First-principles data

AgHgCd₂InTeS₄ [C222₁, orthorhombic]; r2SCAN+rVV10; formation enthalpy -0.52 eV atom⁻¹
As₂S₉ [R32, rhombohedral]; r2SCAN+rVV10; volumetric mass density 2.12 g/cm^3; energy relative to the most stable decomposition products 81 meV per atom; E_coh 3.07 eV atom⁻¹
AuGaO₂ [R3̄m, rhombohedral]; HSE06; calculated bandgap 1.05 eV
Ca₂IrO₄ [P6̄2m, hexagonal]; r²SCAN (remark: the magnetic order is undecided); highest magnetic moment on any atom 0.45 μB; magnetisation μ_0M 0.05 T; absolute value of the spin polarization at E_F 41 %; energetic preference for ferromagnetism over the lowest-lying alternative ordering -4 meV per magnetic atom
Li₄Ag₅CuCd₄In₁₀S₂₄ [P4̄, tetragonal]; DD-r2SCANH with spin-orbit coupling; calculated bandgap 2.33 eV
PbYIO₆ [P3̄1c, trigonal]; r2SCAN+rVV10; rigidity modulus 39 GPa; Young modulus 102 GPa
Nb₄Ni₃Ge₇(100) surface [F222, orthorhombic], slab: large; r²SCAN; adsorption energy E_ads of H at the r2SCAN level -0.58 eV; adsorption energy E_ads of N at the r2SCAN level 0.02 eV; hydrogen adsorption energy minus nitrogen adsorption energy with the r2SCAN meta-GGA functional -0.60 eV
LaIr₃(0001) surface [R3̄m, rhombohedral], slab: large; RPBE; DFT-RPBE adsorption energy E_ads of N -0.59 eV; DFT-RPBE adsorption energy E_ads of O -0.89 eV; ΔE_N* − ΔE_O* (RPBE) 0.30 eV
Ba₃Sr₄IClF₁₂ [P6̄, hexagonal]; r²SCAN; volumetric mass density 4.94 g/cm^3; E_coh 5.20 eV atom⁻¹
Ca3TeO6 [P21/c]; r2SCAN+U, scaled to measurement; r²SCAN+U emission energy E_em of Mn²⁺ 2.12 eV
RbSc₉Zr₄O₂ [P6̄m2, hexagonal]; r²SCAN; formation enthalpy -0.70 eV atom⁻¹
HfNiAl(103) surface [Imma, orthorhombic], ISPIN = 1; r²SCAN; E_vac − E_F 4.18 eV
inverse perovskite Sr₃GeO [Pnma, orthorhombic]; r2SCAN+rVV10; elongation of the Wulff shape 1.05; equilibrium morphology flatness 1; Wulff area fraction of the main facet family 57 %; weighted surface energy γ̄ (Wulff shape) 0.79 J m-2; formation energy of a 5 nm nanoparticle -1.473 eV atom⁻¹; equilibrium crystal shape (ECS) sphericity Ψ 0.91
Re₄MnIr₅ [Pmma, orthorhombic]; r²SCAN; highest magnetic moment on any atom 3.52 μB; magnetisation μ_0M 0.00 T; absolute value of the spin polarization at E_F 0.00 %; energetic preference for ferromagnetism over the lowest-lying alternative ordering -278 meV per magnetic atom
RbB₄CN₃ [P6₃/mmc, hexagonal]; r²SCAN; volumetric mass density 2.37 g/cm^3; energy relative to the most stable decomposition products 5 meV per atom; E_coh 6.27 eV atom⁻¹
CoNi₃Pt₂ [P2/m, monoclinic]; r²SCAN; rigidity modulus 96 GPa; Young modulus 250 GPa
NaHf2Ta4Bi2 [Pmmm], (001) surface; r²SCAN (remark: on (001), nearest to Bi and Hf); H₂ dissociation barrier starting from the gas-phase molecule at the r2SCAN level 0.72 eV; r²SCAN transition state energy for dissociative chemisorption of H₂ 0.72 eV
Sr₂PtO₃(101) surface [Imm2, orthorhombic]; r2SCAN+rVV10 (remark: may be polar); γ_surf 1.15 J m-2
NaNbO2 [P63/mmc], interstitial H; r2SCAN, against HSE06's band edges; donor CTL below the CB minimum 0.93 eV; acceptor CTL w.r.t. VBM 1.63 eV; min(E_T − E_V, E_C − E_T) for the deepest defect level 0.93 eV
Ta₂NiOs₂Rh(011) surface [Pmma, orthorhombic], ISPIN = 1; GGA-PBEsol; γ_surf 2.87 J m-2
K₂BaSiTe₄ [P4̄2₁c, tetragonal]; HSE06; calculated lowest direct bandgap 1.90 eV; calculated band gap with SOC 1.79 eV
Ca₁₅Mg₆Sb₄As₂S₁₂(135̄) surface [C2/m, monoclinic]; r2SCAN+rVV10 (remark: may be polar); γ_surf 0.65 J m-2
Sr4BiO7 [P21], (001) surface; band alignment (HSE06, as a correction to r2SCAN+rVV10) (remark: about 0.9 eV less on a face of like energy); CBO vs Si (HSE06, most stable facet) 1.90 eV
Sr₁₆Bi₇PdPtSc₇O₄₈ [P1, triclinic]; r2SCANh; magnetic moment per atom 0.00 μ_B/atom